DFT results

DFT-LDA predicts that the (110) surface plane of LiAuS2 in C2/m (film thickness 12.6 Å) (remark: doubtful: it includes the strain energy of another functional's geometry) has a surface energy of 1.33 J/m2.
GGA-PBEsol predicts that a neutral platinum-on-germanium antisite defect in Ti3Pt3Ge2Si in Imm2 (36-atom supercell) (remark: doubtful: the moment doesn't fit the electron count, so bands are partly filled on this k-mesh) has a net spin moment of the cell of 0.746 μB and a largest spin moment on one atom of 0.097 μB.